Calculated properties

O vacancy in the vicinity of the a-In3GaZn2O8/a-HfO2 interface, 0.5 Å into the amorphous In3GaZn2O8 from interface 1, total charge +2, reaction: H in the O vacancy + H on a nearby anion → the vacancy + H2
functional: HISS + transition-state theory with a kT/h prefactor
remark: one path at one site in one model; the reactants have a lower arrangement; not checked against measurements
log10 of the ZPE-corrected forward rate constant in s⁻¹ at 125 °C: 2.0
log10 of the ZPE-corrected forward rate constant in s⁻¹ at 400 °C: 6.7

Ga dangling bond with two As and one O back-bond near the Al2O3/Ga-terminated GaAs(001) interface, 0.8 Å into the GaAs from interface 1, the upper cation-terminated (001) face of GaAs against Al2O3, total charge 0, reaction: Ga• + H2 → Ga-H + H
functional: r2SCAN + transition-state theory with a kT/h prefactor
remark: one path at one site in one model; the released atom ends up bonded, not free; the H2 is bound to the site; not checked against measurements
log10 of the ZPE-corrected forward rate constant in s⁻¹ at 125 °C: 6.2
log10 of the ZPE-corrected forward rate constant in s⁻¹ at 400 °C: 9.2
common logarithm of the zero-point-corrected back-reaction rate in s⁻¹ at 125 °C: 3.7
common logarithm of the zero-point-corrected back-reaction rate in s⁻¹ at 400 °C: 7.7

undercoordinated Si atom with three C neighbours near the interface of 4H-SiC/SiO2 on the polar faces of the 4H-SiC, 0.8 Å into the 4H-SiC from interface 1, the Si face, (0001), of 4H-SiC against SiO2, total charge 0, reaction: Si-H + H2O → Si-OH + H2
functional: r2SCAN + transition-state theory with a kT/h prefactor
remark: one path at one site in one model; not checked against measurements
log10 of the ZPE-corrected forward rate constant in s⁻¹ at 125 °C: -9.2
log10 of the ZPE-corrected forward rate constant in s⁻¹ at 400 °C: 0.1
common logarithm of the zero-point-corrected back-reaction rate in s⁻¹ at 125 °C: -13.0
common logarithm of the zero-point-corrected back-reaction rate in s⁻¹ at 400 °C: -2.2

O vacancy in the vicinity of the a-InGaZnO4/a-SiO2 interface, 1.6 Å into the amorphous SiO2 from interface 1, total charge 0, reaction: the O vacancy + H2 → 2 H on its cations
functional: r2SCAN + transition-state theory with a kT/h prefactor
remark: one path at one site in one model; the bonds that change differ from those named; may include a change elsewhere in the stack; not checked against measurements
log10 of the ZPE-corrected forward rate constant in s⁻¹ at 125 °C: -9.3
log10 of the ZPE-corrected forward rate constant in s⁻¹ at 400 °C: 0.0
common logarithm of the zero-point-corrected back-reaction rate in s⁻¹ at 125 °C: -12.3
common logarithm of the zero-point-corrected back-reaction rate in s⁻¹ at 400 °C: -1.8

SiO2/Si0.75Ge0.25(001) interface with the Si0.75Ge0.25 strained to Si, Si dangling bond (backed by two Si and one Ge, a centre of the Pb family) near the interface, 0.9 Å into the Si0.75Ge0.25 from interface 1, total charge 0, reaction: Si-H → bare Si + H in a nearby bond
functional: RPBE + transition-state theory with a kT/h prefactor
remark: one path at one site in one model; more than one step, with one saddle converged; the same calculation in HSE06 missed its lab check
log10 of the ZPE-corrected forward rate constant in s⁻¹ at 125 °C: -15.7
log10 of the ZPE-corrected forward rate constant in s⁻¹ at 400 °C: -3.8

near-interface regular Zn–O bond, a-Al2O3 on a-InGaZn4O7, 0.1 Å into the amorphous InGaZn4O7 from interface 2, total charge 0, reaction: Zn-O + H2 → Zn-H + H-O
functional: HSE06 + transition-state theory with a kT/h prefactor
remark: one path at one site in one model; not checked against measurements
log10 of the ZPE-corrected forward rate constant in s⁻¹ at 125 °C: 1.9
log10 of the ZPE-corrected forward rate constant in s⁻¹ at 400 °C: 6.6
common logarithm of the zero-point-corrected back-reaction rate in s⁻¹ at 125 °C: -0.2
common logarithm of the zero-point-corrected back-reaction rate in s⁻¹ at 400 °C: 5.4

O vacancy near the interface of a-Al2O3 on In2O3(001) in the bixbyite (Ia-3) structure, 0.0 Å into the bixbyite In2O3 from interface 1, total charge +2, reaction: H in the O vacancy + H on a nearby anion → the vacancy + H2
functional: HISS + transition-state theory with a kT/h prefactor
remark: one path at one site in one model; not checked against measurements
log10 of the ZPE-corrected forward rate constant in s⁻¹ at 125 °C: -3.6
log10 of the ZPE-corrected forward rate constant in s⁻¹ at 400 °C: 3.4
common logarithm of the zero-point-corrected back-reaction rate in s⁻¹ at 125 °C: 10.8
common logarithm of the zero-point-corrected back-reaction rate in s⁻¹ at 400 °C: 11.9

regular Si-O bond near the interface of monoclinic HfO2(001) on amorphous SiO2, 0.6 Å into the amorphous SiO2 from interface 1, total charge 0, reaction: Si-O + H2O → Si-OH + H-O
functional: RPBE + transition-state theory with a kT/h prefactor
remark: one path at one site in one model; the bonds that change differ from those named; not checked against measurements
log10 of the ZPE-corrected forward rate constant in s⁻¹ at 125 °C: -6.0
log10 of the ZPE-corrected forward rate constant in s⁻¹ at 400 °C: 2.0
common logarithm of the zero-point-corrected back-reaction rate in s⁻¹ at 125 °C: -5.7
common logarithm of the zero-point-corrected back-reaction rate in s⁻¹ at 400 °C: 2.1